r2SCAN run on orthorhombic NbMoB in Cmcm finished: magnetic moment per atom = 0.00 μ_B/atom